First-principles data

When hexagonal Al<sub>3</sub>Ga<sub>2</sub>RuSc<sub>3</sub> in P-62m, #189 is calculated with r2SCAN, the mean atomic volume is 18 Å³/atom.
We ran AM05 on tetragonal GaNb<sub>2</sub>Sb<sub>3</sub> in P-4m2, #115 and found that its DOS within ~0.2 eV of E<sub>F</sub> is 0.306 states/eV per atom.
We ran r2SCAN on monoclinic Cu<sub>2</sub>Ir in C2/m, #12 and found that its mean atomic volume is 13 Å³/atom.
We ran optPBE-vdW on rhombohedral Sn<sub>2</sub>Pb<sub>2</sub>S<sub>3</sub>Se in R-3m, #166 (-4.5% uniaxial strain along [0001]) (remark: without LO-TO splitting) and found that its highest Γ-point phonon frequency is 225 cm-1.